DFT results

tetragonal ZnInGaSnN4 [I-4]
functional: DFT (r2SCAN)
calculated band gap E_g: 0.58 eV

tetragonal MgGa2GeN4 [I-42m]
functional: hybrid DFT (HSE06)
HSE06 Fermi surface complexity factor for electrons: 1
m_e* (HSE06, lightest direction): 0.22 m_0
largest principal electron effective mass (HSE06): 0.23 m_0
smallest HSE06 direct gap between the first and second conduction bands near the band edge: 1 eV
assured HSE06 conduction-band complexity factor: 1
assured DOS mass m_d* for electrons from HSE06: 0.22 m_0